DFT results

We ran LAK on orthorhombic Au-Ag-In compound AuAg12In3 (Pmmm) and found that its calculated VBM–CBM gap is 0.00 eV.
We ran WC on Cu2V3S6Te (P-62m) and found that its near-Fermi-level density of states (DOS, window half-width ≈ 0.4 eV) is 0.473 states/eV per atom.
We ran rSCAN on orthorhombic scandium gold cadmium germanide Sc2AuCdGe2 (Pmm2) and found that its calculated VBM–CBM gap is 0.00 eV.
When monoclinic magnesium zinc oxide MgZnO2 (C2/m) is calculated with GGA-PBEsol, the volume is 9.5 Å³/atom.